{"compound": "Zr6Al2P", "space_group": "No. 189", "method": "DFT (PBEsol)", "bulk modulus [GPa]": 120}
{"compound": "Ba2MgTe2F2", "space_group": "No. 115", "method": "DFT (PBEsol)", "bulk modulus [GPa]": 42}
{"compound": "ZrHfSn", "space_group": "No. 129", "method": "DFT (PBEsol)", "bulk modulus [GPa]": 113}
{"compound": "CaScCuTe3", "space_group": "No. 11", "method": "DFT (PBEsol)", "bulk modulus [GPa]": 43}
{"compound": "Ge3C", "space_group": "No. 156", "method": "DFT (PBEsol)", "bulk modulus [GPa]": 93}
{"compound": "RbLiI2", "space_group": "No. 63", "method": "DFT (PBEsol)", "bulk modulus [GPa]": 13}
{"compound": "RhCuAl2", "space_group": "No. 225", "method": "hybrid DFT (HSE06)", "bulk modulus [GPa]": 167}
{"compound": "PInO3", "space_group": "No. 36", "method": "MACE-MPA-0+D3(BJ) (machine-learned potential)", "bulk modulus [GPa]": 74}
{"compound": "LiRuAs", "space_group": "No. 189", "method": "DFT (PBEsol)", "bulk modulus [GPa]": 126}
{"compound": "TiSiC2", "space_group": "No. 156", "method": "PET-OMat-S (machine-learned potential)", "bulk modulus [GPa]": 178}
{"compound": "V2Nb2CN3", "space_group": "No. 99", "method": "PET-OMAD-S (machine-learned potential)", "bulk modulus [GPa]": 293}
{"compound": "LiBaAs", "space_group": "No. 187", "method": "DFT (LDA)", "bulk modulus [GPa]": 41}
{"compound": "RuRhInSn", "space_group": "F-43m", "method": "SOGGA11", "bulk modulus [GPa]": 152}
{"compound": "TaSn3S5Te3", "space_group": "No. 6", "method": "rVV10", "bulk modulus [GPa]": 28}
{"compound": "CsH2P", "space_group": "No. 8", "method": "PET-MAD-S 1.6+D3(BJ) (machine-learned potential)", "bulk modulus [GPa]": 13}
{"compound": "Mg2SnTe3", "space_group": "No. 71", "method": "DFT (PBEsol)", "bulk modulus [GPa]": 49}
{"compound": "Mg2HgZn2Se5", "space_group": "I-4m2", "method": "DFT (PBEsol)", "bulk modulus [GPa]": 55}
{"compound": "Sc3InO4Cl2Br2", "space_group": "No. 42", "method": "HSE06+D3(BJ)", "bulk modulus [GPa]": 42}
{"compound": "YRuIr", "space_group": "No. 74", "method": "hybrid DFT (HSE06)", "bulk modulus [GPa]": 199}
{"compound": "ScCo2ZnGe2", "space_group": "No. 164", "method": "MACE-MPA-0 (machine-learned potential)", "bulk modulus [GPa]": 112}
{"compound": "SrCo3Ga2", "space_group": "No. 191", "method": "PET-OMat-S (machine-learned potential)", "bulk modulus [GPa]": 106}
{"compound": "Zn4TeSe3", "space_group": "No. 8", "method": "Stillinger-Weber (force field)", "bulk modulus [GPa]": 58}
{"compound": "CdGaAlSTe2Se", "space_group": "No. 1", "method": "PET-MAD-S 1.6+D3(BJ) (machine-learned potential)", "bulk modulus [GPa]": 37}
{"compound": "PdAgC2", "space_group": "No. 194", "method": "DFT (PBEsol)", "bulk modulus [GPa]": 167}